Calculations on trigonal Se [P3121] (at 1 GPa) with MACE-MPA-0 (machine-learned potential) (remark: doubtful: the reference from which the result counts may be unsound) yield an enthalpy difference with respect to the C2/m structure of -140.7 meV atom⁻¹.